DFT results

GW (G0W0 from HSE06) gives In2Ga3AlAs6 (C222) (-1.5% biaxial strain in the (001) plane) a theoretical minimum vertical band gap of 1.380 eV. r2SCAN gives NiWSc (No. 74) a theoretical E_gap of 0.0 eV. r2SCAN+D3(BJ) predicts that C10F8 (P21/c) (remark: without LO-TO splitting) has a top zone-centre optical mode of 1686 cm⁻¹. PBEsol gives Mn2CaP2 (No. 164) a density of states N(E) averaged over approximately E_F ± 0.2 eV of 0.662 states/eV per atom, a spin polarisation near the Fermi level of 14.24 %, a maximum local spin moment of 1.735 Bohr magnetons, a MAE per atom (> 0 for easy axis) of -0.083 meV/atom, a K_MCA (> 0 for an easy axis) of -0.828 MJ/m³ and an element-resolved orbital moment for the most magnetic element of 0.009 Bohr magnetons. r2SCAN predicts that Al4CuRu (No. 12) (-1.5% uniaxial strain along [100]) has an average volume per atom of 14 Å³/atom. HSE06+D3(BJ) gives C18H15BrF3NO (P1) (remark: doubtful: it includes the strain energy of another functional's geometry) a formation energy from the elements of -0.3 eV per atom. DD-r2SCANH gives In2F3 (C2/m) (+1.5% biaxial strain in the (001) plane) a theoretical E_gap of 2.9 eV. LDA+U gives MnCu2Cl4 (No. 82) a maximum local spin moment of 4.533 Bohr magnetons.